According to r2SCAN+rVV10, LaZnInTe3 (Cmcm) has a formation enthalpy of -1.0 eV atom⁻¹. According to DFT-r2SCAN, LaYRhPd (F-43m) has a DOS at the Fermi level of 0.51 per eV per atom. At the DFT-r2SCAN level, TiCo5Al4 (P4/mmm) shows an elastic constant C11 of 314 GPa, an elastic constant C12 of 107 GPa, an elastic constant C13 of 113 GPa, an elastic constant C33 of 309 GPa, an elastic constant C44 of 143 GPa and an elastic constant C66 of 138 GPa. At the r2SCAN+U shifted to the HSE06 gap level, Gd2FeSbO7 (Imma) shows a refractive index in the long-wavelength limit of 2.06, an optical permittivity ε_opt of 4.22, a real refractive index (589 nm) of 2.11, a birefringence Δn at long wavelengths of 0.058, a refractive-index anisotropy at 589 nm of 0.074 and a ν_d of 26. According to DFT-r2SCAN, SrPt3Ge (Cmcm) has a density of states at the Fermi level with spin-orbit coupling of 0.22 per eV per atom. At the r2SCAN+rVV10 level, C12H18N4NiO3 (P-1) shows a nitrogen 2p occupation number per atom of 3.5, a nitrogen 2p band centre (filled states only, valence band top at zero) of -5.04 eV, a hydrogen 1s occupation number per atom of 0.6, a hydrogen 1s band centre (filled states only, valence band top at zero) of -5.91 eV, a nickel 3d occupation number per atom of 8.5 and a nickel 3d band centre (filled states only, valence band top at zero) of -1.20 eV. According to DFT-r2SCAN, Ce3PbSn6 (Cmmm) has a cerium 5d occupation number per atom of 2.3, a DOS-weighted average of E − E_F over occupied Ce 5d states of -2.44 eV, a cerium 4f occupation number per atom of 1.2, a DOS-weighted average of E − E_F over occupied Ce 4f states of -0.44 eV, a lead 6s occupation number per atom of 1.6 and a DOS-weighted average of E − E_F over occupied Pb 6s states of -8.53 eV. According to DFT-r2SCAN, La5Ga2Sb (I4/mcm) has a V/N of 31 A^3/atom.